First-principles data

We ran r²SCAN on the Cr-Mn compound Cr2Mn in C2/m (+3% equibiaxial strain in (010), other strain components zero) and found that its density of states within about 0.2 eV of the Fermi level is 1.201 states/eV per atom, its energy relative to the unstrained cell is 39.91 meV/atom and its mean in-plane stress, positive in tension is 18.03 GPa.
We ran HSE on the Ru-Ni compound Ru3Ni in Imm2 (remark: without LO-TO splitting) and found that its top optical phonon is 270 cm-1.
When In5GaSe6 in Cm (+1% biaxial strain in the (001) plane) is calculated with N12-SX, the computed smallest direct gap is 1.102 eV.
When OSeZn2 in P-4m2 is calculated with GGA-PBEsol (remark: doubtful), the hole mass (harmonic mean over directions) is 0.631 m_e.
We ran r²SCAN on GeIr2Mo2Si3 in P4mm and found that its density is 11.06 g/cm³, its mean distance to the nearest neighbour is 2.574 Å, its lattice constant a is 3.030 Å and its lattice constant c is 12.00 Å.
We ran TM on V3WFe2 in P4/mmm (on the lattice of Ta3WFe2) (remark: doubtful) and found that its density of states within about 0.2 eV of the Fermi level is 0.871 states/eV per atom, its spin polarisation near the Fermi level is 27.64 % and its largest spin moment on one atom is 2.279 μB.
When the Mn-Al compound Mn2Al in I4/mmm (+1% (110) biaxial strain) is calculated with optPBE-vdW, the density of states within about 0.2 eV of the Fermi level is 0.970 states/eV per atom, the mean Fermi velocity is 2.033 10⁵ m/s, the energy relative to the unstrained cell is 2.716 meV/atom and the mean in-plane stress, positive in tension is 3.824 GPa.
When PtAg3Cu4 in Pmm2 (+1.5% biaxial strain in the (010) plane) is calculated with GGA-PBEsol, the volume is 14 Å³/atom.
We ran vdW-DF-C09 on barium strontium zirconium oxide (Ba2SrZr3O9) in Cmm2 (remark: doubtful) and found that its hole mass (harmonic mean over directions) is 1.201 m_e.
When cesium zinc silicide (Cs2ZnSi) in Cmcm (-3% equibiaxial strain in (001), other strain components zero) is calculated with PBEsol+D3(BJ), the mean electron mass is 0.40 m_e.
We ran GGA-PBEsol on the U-Rh-Ga compound URhGa5 in P4/mmm (uniaxial [100] strain of +2.4%, laterally clamped) and found that its lowest optical phonon at the zone centre (negative if imaginary) is 96.11 cm⁻¹.
When the Ti-Pd-Au compound Ti2Pd3Au4 in C2/m is calculated with r²SCAN, the energy of formation is -0.5 eV/atom.